First-principles data

Au7 Cu2 (P6̄2m, hexagonal), (101̄0) face, film 6.7 angstroms in thickness by vdW-DF-cx (remark: doubtful: it includes the strain energy of another functional's geometry) -> γ_surf 1.6 J/m^2
Nb1 Ru1 Ti1 W1 (Pmmm, orthorhombic) by DFT (r2SCAN) -> density of states within about 0.4 eV of the Fermi energy 0.602 states/eV per atom
As1 Ba2 In1 Sn1 (P2₁/m, monoclinic) by MACE-MPA-0 (machine-learned potential) -> bulk modulus K 22 GPa
orthorhombic dichromium boride, (010) face, film 7.3 angstroms in thickness by hybrid DFT (HSE06) -> density of states within about 0.2 eV of the Fermi energy 0.545 states/eV per atom